We ran HSE06 on r2SCAN+rVV10 geometries on o-ZrO<sub>2</sub> (Pca2₁, polar) with 3.12% of O sites vacant and uncompensated (sharing the in-plane lattice of the polar phase's (111) film at +2% biaxial strain, in the orientation where its own energy is lowest, Zr<sub>32</sub>O<sub>62</sub> computational cell) (remark: not checked against measurements) and found that its E<sub>HOMO</sub> − E<sub>HOMO</sub>(polar Pca2_1 film), anion-aligned is 0.00 eV and its CBO with respect to the polar Pca21 film, aligned at the anions is 0.00 eV.